Simulation summary

intermetallic YNi2Pt3 (space group P6/mmm) by r2SCAN meta-GGA → nearest neighbours (Ni–Pt) 2.53 Å, nearest neighbours (Y–Ni) 3.04 Å
intermetallic Ca2Cu4Al5 (space group Fmmm) by r2SCAN meta-GGA → nearest neighbours (Cu–Al) 2.47 Å, nearest neighbours (Ca–Cu) 3.05 Å
yttrium hafnium tantalum nitride Y2HfTaN4 (space group P2/m) by r2SCAN meta-GGA → nearest neighbours (Ta–N) 2.22 Å, nearest neighbours (Hf–N) 2.25 Å, nearest neighbours (Y–N) 2.40 Å
intermetallic RuIrGa2 (space group P4/mmm) by r2SCAN meta-GGA → nearest neighbours (Ru–Ga) 2.58 Å, nearest neighbours (Ir–Ga) 2.63 Å
intermetallic Y2AgAl (space group P4/mmm) by r2SCAN meta-GGA → nearest neighbours (Y–Ag) 3.13 Å, nearest neighbours (Y–Al) 3.15 Å
Rb4GeSiSe6 (space group Cm) by r²SCAN+rVV10 → nearest neighbours (Si–Se) 2.22 Å, nearest neighbours (Ge–Se) 2.29 Å, nearest neighbours (Rb–Se) 3.34 Å
CuAsSe (space group Pbcn) by r2SCAN meta-GGA → nearest neighbours (Cu–As) 2.34 Å, nearest neighbours (Cu–Se) 2.39 Å
intermetallic V6AuAl5 (space group Immm) by r2SCAN meta-GGA → nearest neighbours (Au–Al) 2.61 Å, nearest neighbours (V–Al) 2.65 Å, nearest neighbours (V–V) 2.65 Å
Sr5W2N7 (space group P-1) by r2SCAN meta-GGA → nearest neighbours (W–N) 1.83 Å, nearest neighbours (Sr–N) 2.55 Å
intermetallic Hf3PtAu2Zn3 (space group P-62m) by r2SCAN meta-GGA → nearest neighbours (Pt–Zn) 2.60 Å, nearest neighbours (Au–Zn) 2.66 Å, nearest neighbours (Hf–Pt) 2.78 Å
lithium bismuth cobalt oxide Li4BiCoO6 (space group C2) by r²SCAN+U → nearest neighbours (Co–O) 1.93 Å, nearest neighbours (Li–O) 1.97 Å, nearest neighbours (Bi–O) 2.09 Å
Ni3Zn (space group Cmmm) by r2SCAN meta-GGA → nearest neighbours (Ni–Ni) 2.48 Å, nearest neighbours (Ni–Zn) 2.48 Å